Ti3Pd4Al2 (C2/m, monoclinic) | DFT (r2SCAN) | N(E_F) 0.54 per eV per atom
CoPd5P (P4/mmm, tetragonal) | DFT (r2SCAN) | EFG V_zz (Co) -2.02 ×10²¹ V/m² | (V_xx − V_yy)/V_zz at the Co site 0.00 | Co quadrupolar coupling magnitude 20.5 MHz | position of the highest-frequency peak in the cobalt NQR spectrum 4.40 MHz | EFG V_zz (P) 0.55 ×10²¹ V/m² | (V_xx − V_yy)/V_zz at the P site 0.00
Y3IrPt2In3 (P-62m, hexagonal) | DFT (r2SCAN) | density of states at the Fermi energy including spin-orbit interaction 0.71 per eV per atom
C10H7Cl2NO (P-1, triclinic) | r2SCAN+rVV10 | effective mass of holes at 4° to the a-axis 1.9 m0 | hole mass 23° off [111] 7.5 m0
Ta2NiRh2 (Cmc21) | DFT (r2SCAN) | theoretical band gap including spin-orbit coupling 0.00 eV
Ca3ZrZn4 (P4/mmm, tetragonal) | DFT (r2SCAN) | reflectivity at 450 nm 48 % | reflectivity at 550 nm 48 % | reflectivity at 633 nm 55 % | reflectivity at 650 nm 57 %
Hf5In (Cmmm, orthorhombic) | DFT (r2SCAN) | shortest Hf–Hf distance 3.11 Å | nearest-neighbour bond length d(Hf–In) 3.12 Å
NbMo2Te4Se2 (R3m, rhombohedral) | hybrid DFT (HSE06) | max. abs. magnetic moment per Nb atom (within atomic spheres) 0.61 Bohr magnetons
BiNiNbO5 (P-1, triclinic) | r2SCAN+U | hole effective mass at 6° from the normal to the ac plane 1.4 m0 | m_h* along [101] 3.5 m0
Sc5As2Se2 (Cmce) | DFT (r2SCAN) | C44 53.3 GPa | C55 44.8 GPa | C66 19.4 GPa
Ca4IrO6 (R-3c, rhombohedral) | DFT (r2SCAN) | bulk modulus divided by modulus of rigidity 2.58 | longitudinal elastic wave velocity (v_l) 5.88 km s⁻¹ | transverse sound velocity 2.97 km s⁻¹ | average speed of sound 3.33 km s⁻¹ | Debye temperature 425 K | minimum phonon thermal conductivity 1.2 W m-1 K-1
PbCrPa2O8 (Cmmm, orthorhombic) | DFT (r2SCAN) | heat of formation -2.85 eV atom⁻¹